Relaxed structures from a DFT study of a free-standing 1.17 nm diameter [2-1-10] nanowire of VSi2 (P6222); 39 atoms per repeat

They can include metastable forms, forms that only their symmetry keeps from distorting, and reference structures, such as a clean host or a free molecule. Many lattices were held, and may come from another functional.

A wire (26 Si and 13 V atoms), relaxed in PBEsol:
39
Lattice="4.5326 0 0 0 22.4 0 0 -11.2 19.399" pbc="T F F"
Si 2.181 2.632 5.203
Si 0.085 8.564 5.221
Si 2.29 5.064 5.464
Si 4.51 6.134 5.468
V 4.491 3.588 5.656
V 2.31 7.613 5.668
Si 3.373 1.041 6.656
Si 3.433 10.147 6.696
V 1.046 1.832 7.494
V 1.219 9.354 7.508
Si 1.159 4.323 7.6
Si 1.111 6.861 7.607
Si 3.292 3.125 7.67
V 3.406 5.588 7.687
Si 3.499 8.055 7.693
Si 1.163 0.575 9.596
V 3.382 1.679 9.636
Si 1.068 10.589 9.628
Si 1.127 3.035 9.704
V 1.152 5.587 9.729
Si 1.134 8.143 9.717
V 3.38 9.492 9.66
Si 3.385 4.276 9.765
Si 3.442 6.878 9.779
Si 4.46 0.994 11.743
Si 2.225 2.216 11.777
Si 2.261 4.9 11.821
V 2.311 7.564 11.813
Si 0.027 8.96 11.804
Si 2.324 10.183 11.806
V 4.503 3.627 11.869
Si 0.081 6.354 11.857
V 0.649 2.191 13.661
V 3.516 5.487 13.785
V 1.358 9.278 13.765
Si 1.243 4.532 14.019
Si 1.376 6.898 14.037
Si 3.577 8.151 13.959
Si 2.969 2.891 14.058

A wire (26 Si and 13 V atoms), relaxed in r2SCAN:
39
Lattice="4.5326 0 0 0 22.4 0 0 -11.2 19.399" pbc="T F F"
Si 2.161 2.669 5.12
Si 0.103 8.528 5.137
Si 2.291 5.069 5.478
Si 4.508 6.128 5.48
V 4.49 3.599 5.658
V 2.31 7.605 5.669
Si 3.377 1.123 6.502
Si 3.43 10.068 6.553
V 1.046 1.829 7.48
V 1.219 9.356 7.49
Si 1.169 4.316 7.609
Si 1.102 6.867 7.617
Si 3.293 3.109 7.692
V 3.407 5.588 7.702
Si 3.497 8.065 7.716
Si 1.154 0.567 9.593
Si 1.08 10.603 9.613
V 3.378 1.671 9.669
Si 1.126 3.024 9.718
V 1.146 5.589 9.736
Si 1.131 8.157 9.734
V 3.388 9.506 9.681
Si 3.376 4.269 9.775
Si 3.445 6.888 9.794
Si 4.471 1 11.756
Si 2.224 2.239 11.803
Si 2.255 4.899 11.83
V 2.311 7.569 11.836
Si 0.02 8.954 11.828
Si 2.306 10.19 11.802
V 4.505 3.635 11.885
Si 0.084 6.363 11.871
V 0.638 2.18 13.694
V 3.522 5.476 13.796
V 1.375 9.274 13.776
Si 1.252 4.531 14.03
Si 3.595 8.131 13.992
Si 2.95 2.873 14.103
Si 1.384 6.893 14.063

A wire (26 Si and 13 V atoms, net moment 1.8 μB), relaxed in r2SCAN:
39
Lattice="4.5326 0 0 0 22.4 0 0 -11.2 19.399" pbc="T F F"
Si 2.155 2.666 5.112
Si 0.117 8.539 5.121
Si 2.288 5.073 5.473
Si 4.508 6.134 5.478
V 4.488 3.604 5.652
V 2.32 7.611 5.666
Si 3.382 1.131 6.473
Si 3.438 10.064 6.525
V 1.047 1.824 7.483
V 1.231 9.362 7.496
Si 1.174 4.316 7.608
Si 1.109 6.867 7.616
Si 3.297 3.104 7.695
V 3.41 5.588 7.698
Si 3.51 8.077 7.724
Si 1.159 0.562 9.595
Si 1.096 10.609 9.628
V 3.386 1.671 9.675
Si 1.139 3.021 9.722
V 1.167 5.592 9.744
Si 1.149 8.158 9.731
V 3.398 9.496 9.697
Si 3.388 4.268 9.777
Si 3.461 6.884 9.787
Si 4.477 0.985 11.76
Si 2.227 2.23 11.806
Si 2.258 4.874 11.834
V 2.336 7.515 11.815
Si 0.041 8.889 11.835
Si 2.311 10.179 11.809
V 4.507 3.615 11.887
Si 0.075 6.329 11.862
V 0.639 2.171 13.698
V 3.475 5.537 13.804
V 1.36 9.352 13.875
Si 1.219 4.536 14.026
Si 1.279 6.91 14.022
Si 3.545 8.163 13.973
Si 2.951 2.895 14.098
